Simulation summary

According to RPA@PBEsol, Ba$_{2}$Rh (#225) (remark: doubtful: it includes the strain energy of another functional's geometry) has a formation energy from the elements of -0.10 eV per atom.

At the HSE06 level, TaSiP (#129) shows a formation energy from the elements of -0.72 eV per atom.

At the r2SCAN+D3(BJ)-ATM level, ScZn$_{2}$ (#189) shows a formation energy from the elements of -0.41 eV per atom.

According to HSE06, Mo7Ge (Pm-3) (remark: doubtful: it includes the strain energy of another functional's geometry) has a formation energy from the elements of 0.04 eV per atom.

At the HSE06 level, CsInSe$_{2}$ (#119) shows a formation energy from the elements of -1.02 eV per atom.

According to HSE06, Tc$_{2}$As$_{3}$P$_{5}$ (#1) has a formation energy from the elements of -0.39 eV per atom.

At the r2SCAN level, Zn$_{2}$SeTe (#59) shows a formation energy from the elements of -0.36 eV per atom.

According to PBEsol, SrMgZnAl$_{2}$ (#119) has a formation energy from the elements of -0.15 eV per atom.

At the RPA@PBEsol level, CoNi$_{3}$Cu$_{2}$ (#10) (remark: doubtful: it includes the strain energy of another functional's geometry) shows a formation energy from the elements of 0.04 eV per atom.

At the r2SCAN+rVV10 level, NiTe$_{2}$ (#58) shows a formation energy from the elements of -0.18 eV per atom. As measured, NiTe2 (P-3m1) has a formation enthalpy of -21 kcal/mol (298 K).

According to TM, Sn$_{2}$SSe$_{2}$Te (#156) (remark: doubtful: it includes the strain energy of another functional's geometry) has a formation energy from the elements of -0.37 eV per atom.

According to HSE06, BaCa2Si6 (R-3) (remark: doubtful: it includes the strain energy of another functional's geometry) has a formation energy from the elements of -0.35 eV per atom.

At the PBEsol level, CuGaGe (#216) shows a formation energy from the elements of -0.03 eV per atom.

At the optPBE-vdW level, Zr$_{4}$V$_{4}$SnGe$_{3}$ (#107) shows a formation energy from the elements of -0.54 eV per atom.

At the MACE-MPA-0 (machine-learned potential) level, HfTe$_{2}$ (#139) (remark: doubtful: it includes the strain energy of another functional's geometry) shows a formation energy from the elements of -0.34 eV per atom.

According to PBEsol, MgV2S6 (C2/m) has a formation energy from the elements of -0.72 eV per atom.

According to r2SCAN+SOC, Mg$_{3}$Ir$_{2}$RhIn$_{3}$ (#189) has a formation energy from the elements of -0.31 eV per atom.

At the PBEsol level, EuSnSeTe (#166) shows a formation energy from the elements of -1.09 eV per atom.

At the HSE06+D3(BJ) level, ZrTiVS6 (Cm) shows a formation energy from the elements of -1.49 eV per atom.

At the r2SCAN level, In4AlP4As (I-4m2) shows a formation energy from the elements of -0.44 eV per atom.

At the LDA level, Au$_{2}$CdSiSe$_{3}$Te (#8) shows a formation energy from the elements of -0.16 eV per atom.

According to HSE06, hexagonal Li$_{3}$P has a formation energy from the elements of -0.78 eV per atom.

At the HSE06 level, Zr$_{2}$Nb$_{2}$Zn (#139) (remark: doubtful: it includes the strain energy of another functional's geometry) shows a formation energy from the elements of -0.10 eV per atom.

At the MACE-MPA-0 (machine-learned potential) level, Ta6PdSb (Pm-3) shows a formation energy from the elements of -0.11 eV per atom.